Calculated properties

Task: estimate the a dielectric-dependent hybrid + SOC result for the CaGe0.5Zr0.5O3/AgNbO3 heterojunction on a (001) CaGe0.5Zr0.5O3 substrate (remark: this method failed a lab check: barrier for electrons).
Answer: conduction band step from CaGe0.5Zr0.5O3 to AgNbO3 -3.00 eV

Q: What does HSE06 + SOC give for the Al₀.₅Ga₀.₅As₀.₈₇₅Sb₀.₁₂₅/Al₀.₅₆₂₅In₀.₄₃₇₅P heterojunction on a (001) GaAs substrate?
A: The conduction band step from Al0.5Ga0.5As0.875Sb0.125 to Al0.5625In0.4375P is -0.262 eV, the valence band step from Al0.5625In0.4375P to Al0.5Ga0.5As0.875Sb0.125 is 0.777 eV, the theoretical bandgap of Al₀.₅Ga₀.₅As₀.₈₇₅Sb₀.₁₂₅ is 1.66 eV and the theoretical bandgap of Al0.5625In0.4375P is 2.18 eV.

Task: estimate the HSE06 + SOC result for the Ga₀.₂₅In₀.₇₅As/AlSb heterojunction on a (110) GaSb substrate.
Answer: conduction band step from Ga0.25In0.75As to AlSb 1.48 eV, valence band step from AlSb to Ga0.25In0.75As -0.166 eV, theoretical bandgap of Ga0.25In0.75As 0.118 eV and theoretical bandgap of AlSb 1.43 eV

Task: estimate the HSE06 + SOC result for the Ga₀.₆₂₅In₀.₃₇₅As/In₀.₅₆₂₅Al₀.₂₅Ga₀.₁₈₇₅P heterojunction on a (001) In₀.₁₂₅Ga₀.₈₇₅As substrate.
Answer: conduction band step from Ga0.625In0.375As to In0.5625Al0.25Ga0.1875P 0.623 eV, valence band step from In0.5625Al0.25Ga0.1875P to Ga0.625In0.375As 0.701 eV, theoretical bandgap of Ga0.625In0.375As 0.792 eV and theoretical bandgap of In₀.₅₆₂₅Al₀.₂₅Ga₀.₁₈₇₅P 2.12 eV

Task: estimate the HSE06 + SOC result for the Ga₀.₅₆₂₅Al₀.₄₃₇₅N/AlN heterojunction on a (0001) GaN substrate.
Answer: conduction band step from Ga0.5625Al0.4375N to AlN 0.864 eV, theoretical bandgap of Ga0.5625Al0.4375N 4.00 eV and theoretical bandgap of AlN 5.08 eV

Q: What does HSE06 + SOC give for the Cd₀.₅Zn₀.₅Se/Cd₀.₁₂₅Mg₀.₈₇₅S₀.₃₁₂₅Se₀.₆₈₇₅ heterojunction on a (001) InP substrate?
A: The conduction band step from Cd0.5Zn0.5Se to Cd0.125Mg0.875S0.3125Se0.6875 is 0.747 eV, the valence band step from Cd0.125Mg0.875S0.3125Se0.6875 to Cd0.5Zn0.5Se is 0.795 eV, the theoretical bandgap of Cd0.5Zn0.5Se is 1.75 eV and the theoretical bandgap of Cd₀.₁₂₅Mg₀.₈₇₅S₀.₃₁₂₅Se₀.₆₈₇₅ is 3.29 eV.

Task: estimate the HSE06 + SOC result for the Ga₀.₉₃₇₅In₀.₀₆₂₅As/AlP heterojunction on a (110) AlAs₀.₀₆₂₅P₀.₉₃₇₅ substrate.
Answer: conduction band step from Ga0.9375In0.0625As to AlP -0.301 eV, valence band step from AlP to Ga0.9375In0.0625As 1.37 eV, theoretical bandgap of Ga0.9375In0.0625As 1.17 eV and theoretical bandgap of AlP 2.24 eV

Q: What does HSE06 + SOC give for the Ga₀.₈₁₂₅Al₀.₁₈₇₅N/Ga₀.₆₂₅In₀.₃₇₅N heterojunction on a (0001) In₀.₁Ga₀.₉N substrate?
A: The conduction band step from Ga0.8125Al0.1875N to Ga0.625In0.375N is -1.09 eV, the theoretical bandgap of Ga0.8125Al0.1875N is 3.39 eV and the theoretical bandgap of Ga0.625In0.375N is 1.87 eV.

Task: estimate the a dielectric-dependent hybrid + SOC result for CaZr0.5Ge0.5O3/PbTiO3 on CaZr0.5Ge0.5O3(001) (remark: this method failed a lab check: barrier for electrons).
Answer: conduction band step from CaZr₀.₅Ge₀.₅O₃ to PbTiO₃ -2.49 eV

Q: What does HSE06 + SOC give for the Ga₀.₀₆₂₅In₀.₉₃₇₅As/In₀.₆₂₅Al₀.₃₇₅As₀.₂₅P₀.₇₅ heterojunction on a (001) In₀.₇₅Al₀.₂₅As substrate?
A: The conduction band step from Ga0.0625In0.9375As to In0.625Al0.375As0.25P0.75 is 0.821 eV, the valence band step from In0.625Al0.375As0.25P0.75 to Ga0.0625In0.9375As is 0.373 eV, the theoretical bandgap of Ga0.0625In0.9375As is 0.333 eV and the theoretical bandgap of In₀.₆₂₅Al₀.₃₇₅As₀.₂₅P₀.₇₅ is 1.53 eV.

Q: What does HSE06 + SOC give for the Ga₀.₈₁₂₅In₀.₁₈₇₅Sb/Ga₀.₃₁₂₅Al₀.₆₈₇₅Sb heterojunction on a (001) GaSb substrate?
A: The conduction band step from Ga0.8125In0.1875Sb to Ga0.3125Al0.6875Sb is 0.546 eV, the valence band step from Ga0.3125Al0.6875Sb to Ga0.8125In0.1875Sb is 0.364 eV, the theoretical bandgap of Ga0.8125In0.1875Sb is 0.425 eV and the theoretical bandgap of Ga0.3125Al0.6875Sb is 1.34 eV.

Task: estimate the HSE06 + SOC result for the InAs/Al₀.₉₃₇₅Ga₀.₀₆₂₅As₀.₃₇₅Sb₀.₆₂₅ heterojunction on a (001) AlSb substrate.
Answer: conduction band step from InAs to Al₀.₉₃₇₅Ga₀.₀₆₂₅As₀.₃₇₅Sb₀.₆₂₅ 1.14 eV, valence band step from Al₀.₉₃₇₅Ga₀.₀₆₂₅As₀.₃₇₅Sb₀.₆₂₅ to InAs -0.0998 eV, theoretical bandgap of InAs 0.175 eV and theoretical bandgap of Al₀.₉₃₇₅Ga₀.₀₆₂₅As₀.₃₇₅Sb₀.₆₂₅ 1.21 eV

Q: What does a dielectric-dependent hybrid + SOC give for the AgNbO₃/NaSbO₃ heterojunction on a (001) La₀.₅Y₀.₅GaO₃ substrate (remark: this method failed a lab check: barrier for electrons)?
A: The conduction band step from AgNbO₃ to NaSbO₃ is -0.178 eV.

Task: estimate the HSE06 + SOC result for CdSe/Cd0.25Mg0.75Te on CdSe0.5Te0.5(001).
Answer: conduction band step from CdSe to Cd₀.₂₅Mg₀.₇₅Te 1.43 eV, valence band step from Cd₀.₂₅Mg₀.₇₅Te to CdSe -0.196 eV, theoretical bandgap of CdSe 1.24 eV and theoretical bandgap of Cd₀.₂₅Mg₀.₇₅Te 2.47 eV

Q: What does HSE06 + SOC give for InAs0.875Sb0.125/Al0.625Ga0.375Sb on GaSb(001)?
A: The conduction band step from InAs₀.₈₇₅Sb₀.₁₂₅ to Al₀.₆₂₅Ga₀.₃₇₅Sb is 1.37 eV, the valence band step from Al₀.₆₂₅Ga₀.₃₇₅Sb to InAs₀.₈₇₅Sb₀.₁₂₅ is -0.207 eV, the theoretical bandgap of InAs₀.₈₇₅Sb₀.₁₂₅ is 0.135 eV and the theoretical bandgap of Al₀.₆₂₅Ga₀.₃₇₅Sb is 1.30 eV.

Task: estimate the a dielectric-dependent hybrid + SOC result for the CaSnO₃/Na₀.₅K₀.₅SbO₃ heterojunction on a (001) GdScO₃ substrate (remark: this method failed a lab check: barrier for electrons).
Answer: conduction band step from CaSnO3 to Na0.5K0.5SbO3 -2.59 eV

Task: estimate the HSE06 + SOC result for the In₀.₃₁₂₅Ga₀.₆₈₇₅As₀.₁₂₅Sb₀.₈₇₅/Al₀.₈₇₅In₀.₁₂₅Sb heterojunction on a (001) GaSb substrate.
Answer: conduction band step from In0.3125Ga0.6875As0.125Sb0.875 to Al0.875In0.125Sb 0.697 eV, valence band step from Al0.875In0.125Sb to In0.3125Ga0.6875As0.125Sb0.875 0.321 eV, theoretical bandgap of In₀.₃₁₂₅Ga₀.₆₈₇₅As₀.₁₂₅Sb₀.₈₇₅ 0.333 eV and theoretical bandgap of Al0.875In0.125Sb 1.35 eV

Q: What does a dielectric-dependent hybrid + SOC give for the PbGe₀.₇₅Ti₀.₂₅O₃/CaSnO₃ heterojunction on a (001) NdGaO₃ substrate (remark: this method failed a lab check: barrier for electrons)?
A: The conduction band step from PbGe0.75Ti0.25O3 to CaSnO3 is 0.956 eV.

Task: estimate the HSE06 + SOC result for the In₀.₃₁₂₅Ga₀.₆₈₇₅As₀.₁₂₅Sb₀.₈₇₅/AlSb₀.₆₈₇₅As₀.₃₁₂₅ heterojunction on a (001) GaSb substrate.
Answer: conduction band step from In0.3125Ga0.6875As0.125Sb0.875 to AlSb0.6875As0.3125 0.508 eV, valence band step from AlSb0.6875As0.3125 to In0.3125Ga0.6875As0.125Sb0.875 0.526 eV, theoretical bandgap of In₀.₃₁₂₅Ga₀.₆₈₇₅As₀.₁₂₅Sb₀.₈₇₅ 0.333 eV and theoretical bandgap of AlSb0.6875As0.3125 1.37 eV

Q: What does HSE06 + SOC give for the In₀.₁₈₇₅Ga₀.₈₁₂₅As₀.₃₁₂₅Sb₀.₆₈₇₅/GaSb heterojunction on a (001) InAs substrate?
A: The conduction band step from In₀.₁₈₇₅Ga₀.₈₁₂₅As₀.₃₁₂₅Sb₀.₆₈₇₅ to GaSb is 0.363 eV, the valence band step from GaSb to In₀.₁₈₇₅Ga₀.₈₁₂₅As₀.₃₁₂₅Sb₀.₆₈₇₅ is -0.0927 eV, the theoretical bandgap of In₀.₁₈₇₅Ga₀.₈₁₂₅As₀.₃₁₂₅Sb₀.₆₈₇₅ is 0.340 eV and the theoretical bandgap of GaSb is 0.610 eV.

Task: estimate the HSE06 + SOC result for the Ga₀.₄₃₇₅In₀.₅₆₂₅As/Al₀.₈₇₅In₀.₁₂₅As heterojunction on a (001) InP substrate.
Answer: conduction band step from Ga0.4375In0.5625As to Al0.875In0.125As 0.724 eV, valence band step from Al0.875In0.125As to Ga0.4375In0.5625As 0.354 eV, theoretical bandgap of Ga0.4375In0.5625As 0.601 eV and theoretical bandgap of Al0.875In0.125As 1.68 eV

Q: What does HSE06 + SOC give for the Al₀.₅In₀.₅As/Ga₀.₅₆₂₅In₀.₄₃₇₅Sb heterojunction on a (001) InAs substrate?
A: The conduction band step from Al0.5In0.5As to Ga0.5625In0.4375Sb is 0.191 eV, the valence band step from Ga0.5625In0.4375Sb to Al0.5In0.5As is -0.885 eV, the theoretical bandgap of Al0.5In0.5As is 1.03 eV and the theoretical bandgap of Ga0.5625In0.4375Sb is 0.333 eV.

Q: What does HSE06 + SOC give for In0.5Ga0.5As0.0625Sb0.9375/AlSb on In0.125Al0.875Sb(001)?
A: The conduction band step from In₀.₅Ga₀.₅As₀.₀₆₂₅Sb₀.₉₃₇₅ to AlSb is 0.740 eV, the valence band step from AlSb to In₀.₅Ga₀.₅As₀.₀₆₂₅Sb₀.₉₃₇₅ is 0.483 eV, the theoretical bandgap of In₀.₅Ga₀.₅As₀.₀₆₂₅Sb₀.₉₃₇₅ is 0.239 eV and the theoretical bandgap of AlSb is 1.46 eV.

Task: estimate the HSE06 + SOC result for GaAs0.5625Sb0.4375/AlAs on GaAs(001).
Answer: conduction band step from GaAs₀.₅₆₂₅Sb₀.₄₃₇₅ to AlAs -0.0893 eV, valence band step from AlAs to GaAs₀.₅₆₂₅Sb₀.₄₃₇₅ 1.27 eV, theoretical bandgap of GaAs₀.₅₆₂₅Sb₀.₄₃₇₅ 0.794 eV and theoretical bandgap of AlAs 1.97 eV